ordered Hf0.5Ti0.5O2 (No. 26), neutral Hf self-interstitial, 24-atom cell, from the pure elements / SevenNet-l3i5 (machine-learned potential) / defect formation enthalpy ΔHf: 0.67 eV
Ga3AlN2P2 (No. 35), Ga-site Zn (site 2 of 2), 16.7% Zn / DFT-LDA (remark: doubtful) / total spin moment ms of the cell: 0.294 μB / maximum spin magnetic moment on a single atom: 0.120 μB
Al3InP3As (No. 38) / PBE+D3 / calculated band gap: 0.94 eV
Cd3Hg2S4Se (No. 160) / Stillinger-Weber (force field) / elastic stiffness coefficient c44: 28.86 GPa
ZrNbP (Pnma), (001) surface, 12.4 Å film / SevenNet-0 (machine-learned potential) / surface energy: 1.99 J/m²
Al2PAs (R3m) / HSEsol / calculated minimum direct band gap: 2.848 eV
ordered Hf0.5Zr0.5O2(100) surface (No. 4), 10.1 Å film / DFT (PBEsol) / average nearest-neighbor distance: 2.053 Å / distance between the top and bottom atomic planes of the slab: 9.268 Å / shortest interatomic distance: 1.953 Å
ordered Ge0.5Si0.5O2(100) surface (No. 65), 12.1 Å film / DFT (PBEsol) / average nearest-neighbor distance: 1.771 Å / distance between the top and bottom atomic planes of the slab: 11.75 Å / shortest interatomic distance: 1.688 Å
FeSi-type PtGa, neutral missing Ga atom, 32-atom cell, Ga-rich / DFT (PBE) / defect formation enthalpy ΔHf: 1.92 eV
ordered MgS0.5Te0.5(010) surface (No. 8), 6.5 Å film / hybrid DFT (HSE06) / ionization potential: 6.15 eV
MgGePb2N4 (No. 82) / DFT-LDA / DOS within ~0.4 eV of EF: 0.224 states/eV per atom
WSeTe (No. 164) / rev-vdW-DF2 / cell parameter a: 3.418 Å / c-axis lattice parameter: 13.62 Å / volumetric mass density: 9.410 g cm⁻³ / average nearest-neighbor distance: 2.616 Å / mean layer spacing: 6.811 Å
Al4As3P (P-43m) / DFT (PBEsol) / cell parameter a: 5.625 Å / volumetric mass density: 3.393 g cm⁻³ / average nearest-neighbor distance: 2.414 Å / avg. distance from As to its 4 NNs: 2.451 Å
Mg3Zn4O7 (No. 160), neutral missing O atom (site 4 of 7), 42-atom cell / HSE06@PBE / calculated largest gap near EF: 1.523 eV / calculated energy gap between occupied and unoccupied states: 1.523 eV
Cd2Mn3Te5 (No. 8), Mn-site Bi (site 3 of 3), 1 in 9 / WC (remark: not the ground state) / total spin moment ms of the cell: 39 μB / maximum spin magnetic moment on a single atom: 4.732 μB
TiNbN2 (P-6m2), (11-20) surface, 8.8 Å film / DFT (PBE) (remark: doubtful: the run may have ended in a false, metastable or unconverged electronic or spin state) / surface energy: 2.51 J/m²
TiNbAlC(11-20) surface (No. 187), 4.6 Å film / DFT (PBEsol) / DOS within ~0.2 eV of EF: 0.760 states/eV per atom
PtSnMoSe6 (R3), sheet, 1 layer / rev-vdW-DF2 (remark: doubtful) / ionization potential: 5.39 eV
ordered Sn2.5Ge0.5N4 (No. 6) / DFT (PBE) (remark: doubtful) / hole conductivity effective mass (directional harmonic mean): 1.995 m_e
ordered InP0.5As0.5 (No. 6), neutral missing As atom (site 2 of 3), 24-atom cell / DFT (PBEsol) / mean radial displacement of the defect's first coordination shell (positive outward): -0.207 Å / largest displacement magnitude among host-lattice atoms: 0.682 Å
Ta2NbVO10 (No. 6), O-site N (site 9 of 10), 10% N / DFT (PBEsol) / cell parameter a: 3.862 Å / lattice parameter b: 3.792 Å / c-axis lattice parameter: 12.79 Å / mean distance between the dopant and its 2 nearest neighbours: 1.863 Å / relative change in mean atomic volume: 0.097 %
Sn3GeTeSe3 (No. 8) / PET-OMat-S (machine-learned potential) / formation energy from the elements: -0.34 eV/atom
KRb3Ni2O4 (No. 38) / DFT (PBE) / bulk modulus B: 25 GPa
Si-III(110) surface, 9.4 Å film, hydrogen-capped / DFT (PBE) / conduction band minimum below the vacuum level: 4.00 eV